[SevenNet-l3i5 (machine-learned potential)] 27R-SiC (No. 160): formation energy per atom = -0.3 eV/atom [experimental value: SiC (phase not stated): formation enthalpy = -15 kcal/mol (298 K)]